Computed values

When orthorhombic RuSrO3 (121) is calculated with r²SCAN, the surface energy per unit area is 1.39 J m-2. When Au6Cu5 (Immm, #71) is calculated with DFT-LDA, the magnetization M is 0.00 μB/atom. We ran HSE on In3CuP2S2 (P-4m2, #115) and found that its calculated direct band gap is 1.06 eV. We ran a search for surface states (r2SCAN) on chrysoberyl (Al2BeO4) (remark: may differ on a face or cut of like energy) and found that its surface band gap (semilocal DFT) is 3.66 eV.